First-principles data

r2SCAN gives ScGeTaN<sub>4</sub> [No. 76] a Δω = ω(compressed) − ω<sub>0</sub> of the highest Raman-active mode at 1% linear compression of 31.2 cm⁻¹.
PBEsol predicts that CaBeGe [No. 187] has a Δω = ω(compressed) − ω<sub>0</sub> of the highest Raman-active mode at 1% linear compression of 19.1 cm⁻¹.
r2SCAN predicts that La3Ni3Si7 [Amm2] has a Δω = ω(compressed) − ω<sub>0</sub> of the highest Raman-active mode at 1% linear compression of 16.9 cm⁻¹.
PBEsol predicts that ThNi2Si2 [I4/mmm] has a Δω = ω(compressed) − ω<sub>0</sub> of the highest Raman-active mode at 1% linear compression of 25.6 cm⁻¹.